First-principles data

Compound	Symmetry	System	Functional	Remark	Result
Cd2 Mg1 O4 Sn1	Amm2, No. 38	point defect Mg<sub>i</sub>[0], cell size N<sub>atoms</sub> = 32	HSE06+D3(BJ)	doubtful: a label or description may not fit the structure that was computed	calculated maximum gap around the Fermi energy 0.591 eV
In1 La3 O6	Cmc2<sub>1</sub>, No. 36	point defect Cd<sub>In</sub>, 1 of 4 replaced	DFT (PBEsol)	-	total spin magnetic moment of the cell 0.993 μ_B; largest atomic spin magnetic moment 0.162 μ_B
GeBiGaTe4	C2/m	sheet, 1 layer	r2SCAN+rVV10	-	N(E) within ~0.2 eV of E<sub>F</sub> 0.304 states/eV per atom
thallium(I) carbonate(001)	C2/m, No. 12	12.8 Å thick layer	TM	-	valence band maximum below the vacuum level 5.48 eV
Ag1 Ca1 Sr1(110)	C2/m, No. 12	12.1 Å thick layer	TM	-	N(E) within ~0.2 eV of E<sub>F</sub> 0.823 states/eV per atom
Ba1 I1 Sb1 Sr1	R3m, No. 160	point defect Sn<sub>Sb</sub>, 1 of 7 replaced	hybrid DFT (HSE06)	-	calculated maximum gap around the Fermi energy 0.723 eV; calculated E<sub>gap</sub> (HOMO-LUMO) 0.723 eV; total spin magnetic moment of the cell 1 μ_B; largest atomic spin magnetic moment 0.288 μ_B
Pt2 Ta5 Ti1	P-4m2, No. 115	point defect H<sub>i</sub>[0], 32-atom cell, chemical potentials of the pure elements	MACE-MPA-0 (machine-learned potential)	-	formation energy E<sub>f</sub> -0.05 eV
Co1 Pd1 Si1	P4/nmm, No. 129	point defect V<sub>Si</sub>[0], cell size N<sub>atoms</sub> = 24	r2SCAN+rVV10	-	N(E) within ~0.4 eV of E<sub>F</sub> 0.622 states/eV per atom; spin polarization near E<sub>F</sub> -45.10 %; total spin magnetic moment of the cell 7.774 μ_B; largest atomic spin magnetic moment 1.614 μ_B
Y4Ag4Se3STe4	Cm	-	hybrid DFT (HSE06)	doubtful: it includes the strain energy of another functional's geometry	energy relative to the composition-weighted average of YAgSeTe and YAgSTe in their R-3m forms 3.491 meV per atom
Co2 Ni8 Pt1(100)	C2/m, No. 12	12.3 Å thick layer	hybrid DFT (HSE06)	doubtful: it includes the strain energy of another functional's geometry	surface energy γ 1.60 J/m²
Cd2 Mg1 Se1 Te2	P3m1, No. 156	point defect H<sub>i</sub>[0], cell size N<sub>atoms</sub> = 36	DFT (r2SCAN)	doubtful: the moment doesn't fit the electron count, so bands are partly filled on this k-mesh	total spin magnetic moment of the cell 0.778 μ_B; largest atomic spin magnetic moment 0.072 μ_B
Cr1 Ga1 V6	Pm-3, No. 200	-	hybrid DFT (HSE06)	-	mean atomic volume 12.9 Å³ per atom
Au1 Ga1 Sc1(11-20)	P6<sub>3</sub>/mmc, No. 194	6.6 Å thick layer	DFT (r2SCAN)	-	surface energy γ 1.59 J/m²
molybdenum disilicide(001)	Pnma, No. 62	12.5 Å thick layer	hybrid DFT (HSE06)	doubtful: it includes the strain energy of another functional's geometry	surface energy γ 2.93 J/m²
Ge1 Mo1 Si1(100)	P4/nmm, No. 129	3.4 Å thick layer	r2SCAN+SOC	-	conduction band minimum below the vacuum level 4.13 eV
Ir2 O6 Y1	P-31m, No. 162	-	MS-B86bl	not the ground state	N(E) within ~0.2 eV of E<sub>F</sub> 0.325 states/eV per atom; spin polarization near E<sub>F</sub> -20.33 %; largest atomic spin magnetic moment 0.890 μ_B